Calculated properties

ZnSeTe (68.75% Te)/MgSeTe (31.25% Te) heterostructure, coherently strained to (001)-oriented InP; HSE06 + spin-orbit coupling; electron barrier from the first layer into the second: 0.089 eV; hole barrier from the first layer into the second: 0.737 eV; computed first layer's gap: 1.854 eV; computed second layer's gap: 2.680 eV
A15 W(110)/cubic SrZrO3(110); r2SCAN+rVV10 (remark: this method failed a lab check: work of separation); work of separation: 1.94 J/m²
TiSi/H-terminated diamond(111) Schottky contact; r2SCAN with HSE06 band edges (remark: this method failed its lab check); electron barrier: 4.70 eV; hole barrier: 0.60 eV
orthorhombic ZrSi(010)/tetragonal InGaP2(001) [zincblende (100)]; r2SCAN+rVV10 with HSE06 band edges (remark: this method failed a lab check: a barrier's change between two metals on one substrate); electron barrier: 0.80 eV; hole barrier: 0.98 eV
amorphous Y0.9B0.1O1.5–4H-SiC interface; r2SCAN with hybrid band edges (remark: a learned potential made the glass; this method failed a lab check: barrier for electrons); electron barrier: 0.328 eV
Cmcm ZrSi2(021) on Pbca ZnSb(100); r2SCAN+rVV10; shortest distance across: 2.39 Å; interface dipole: 0.18 eV
interface between Pt3Au and amorphous SiO2; r2SCAN with HSE06 band edges (remark: a learned potential made the glass; doubtful); hole barrier: 4.119 eV
NbSi2 on Ga2AsP(110); r2SCAN with HSE06 band edges (remark: this method failed a lab check: a barrier's change between two contacts on one III–V crystal; this method failed a lab check: a barrier's change between two nitrides or other such compounds on Si or Ge); electron barrier: 0.92 eV; hole barrier: 0.89 eV
cubic ZrO2(111)/1L HfS2; r2SCAN+rVV10 (remark: it rests on a soft mode; this method missed its lab check); static permittivity of the film along the normal: 37.4
ZrSi/AlSb(110) Schottky contact; r2SCAN with HSE06 band edges (remark: this method failed a lab check: a barrier's change between two contacts on one III–V crystal; this method failed a lab check: a barrier's change between two nitrides or other such compounds on Si or Ge); electron barrier: 0.83 eV; hole barrier: 0.74 eV
InP/InAlAs (50% In) heterostructure, coherently strained to (001)-oriented In0.5Al0.5As; HSE06 + spin-orbit coupling; electron barrier from the first layer into the second: 0.222 eV; hole barrier from the first layer into the second: -0.167 eV; computed first layer's gap: 1.389 eV; computed second layer's gap: 1.444 eV
tetragonal Pt2Si(100)/orthorhombic Zn2SnO4(001) [spinel (100)]; r2SCAN+rVV10 with HSE06 band edges (remark: this method failed a lab check: a barrier's change between two metals on one substrate); electron barrier: 0.50 eV; hole barrier: 2.31 eV
orthorhombic Ni2Si(101)/cubic GaP(110); r2SCAN+rVV10 with HSE06 band edges (remark: this method failed a lab check: a barrier's change between two metals on one substrate); electron barrier: 1.21 eV; hole barrier: 1.00 eV
orthorhombic AuSn4(010)/tetragonal PdS(001); r2SCAN+rVV10 (remark: this method failed a lab check: work of separation); work of separation: 1.60 J/m²
tetragonal InGaSb2(001) [zincblende (100)]/tetragonal PtS(110); r2SCAN+rVV10; work of separation: 1.57 J/m²; shortest distance across: 2.49 Å; interface dipole: -1.33 eV
tetragonal BaTiO3(100)/hexagonal CdS(10-10); r2SCAN+rVV10; work of separation: 0.75 J/m²; shortest distance across: 2.22 Å; interface dipole: -0.83 eV
interface between IrSi3 and amorphous ZrO2; r2SCAN (remark: a learned potential made the glass); work function of the parted electrode: 4.670 eV; unrelaxed work of separation: 2.202 J/m²
1L ZrS2 supported on TaSe2; r2SCAN+rVV10; unrelaxed work of separation: 0.258 J/m²; spacing: 3.324 Å; work function of the contact: 5.570 eV; change of vacuum level on adding the sheet: 0.038 eV
Fm-3m Co2MnAl(100) on Fm-3m InTe(100); r2SCAN+rVV10; work of separation: 2.09 J/m²; shortest distance across: 2.40 Å; contact potential: -0.04 eV
TaSn2 on GaN(000-1); r2SCAN with HSE06 band edges (remark: this method failed its lab check); electron barrier: 2.12 eV; hole barrier: 1.03 eV
2D heterostructure MgAl2S4/antimonene; r2SCAN+rVV10 with HSE06 band edges; electron barrier from the lower sheet into the upper: 0.429 eV
NiAs/F-terminated diamond(001) Schottky contact; r2SCAN with HSE06 band edges (remark: this method failed its lab check); electron barrier: 2.11 eV; hole barrier: 3.19 eV
PtSi(001)/Si(001) interface with Ti substituted for Pt, sheet concentration of 0.84×10¹⁴ atoms/cm²; HSE06 (remark: an idealized interface; the same calculation in r2SCAN failed its lab check); electron barrier: 0.88 eV; hole barrier: 0.27 eV
Ge/SiSn (3.125% Sn) heterostructure, coherently strained to (001)-oriented Ge; HSE06 + spin-orbit coupling; electron barrier from the first layer into the second: -0.696 eV; hole barrier from the first layer into the second: 0.481 eV; computed first layer's gap: 0.716 eV; computed second layer's gap: 0.500 eV